Crystal; System; Method; Remark; Result
bare TiN(100); "reaction [C6H6N]* + Mo(MeCp)(CO)2(NO) → [C6H6N]Mo(MeCp)(CO)(NO)* + CO (Mo(MeCp)(CO)2(NO) = dicarbonyl(methylcyclopentadienyl)(nitrosyl)molybdenum) at a full inhibitor layer of aniline (bound by aniline → C6H6N* + ½ H2; 4.5 per nm²), less one molecule per cell,, 1.78 nm² cell"; r2SCAN+rVV10; "not checked against measurements; from a constrained structure, not a true saddle; its electronic state is in doubt"; E_TS − E_IS, with the adsorbed state as initial state (IS) 1.53 eV
amorphous HfO2 with 6.7 OH per nm² on which Mo(cht)(CO)3 has adsorbed as Mo(cht)(CO)2* with release of CO; reaction Mo(cht)(CO)2* + H2 → Mo(cht)(CO)2(H2) (which leaves the surface), 1.19 nm² cell; ωB97M-V//r2SCAN+rVV10; "not checked against measurements; a higher saddle may lie on the way; one patch of a glass that a learned potential made; the precursor's own reaction is doubtful; the reference surface relaxed to a lower form; the surface rearranged as it relaxed"; "E_TS − E_IS, with the adsorbed state as initial state (IS) 0.75 eV; TS energy relative to separated reactants 0.63 eV"
α-cristobalite SiO2(101) with a surface OCH3 density of 4.9 nm⁻²; reaction Mo(CO)6 → Mo(CO)5* + CO, 1.63 nm² cell; ωB97M-V//r2SCAN+rVV10; "r2SCAN+rVV10 missed its lab check on barriers; a lower, reacted state exists"; E_TS − E_IS, with the adsorbed state as initial state (IS) 1.27 eV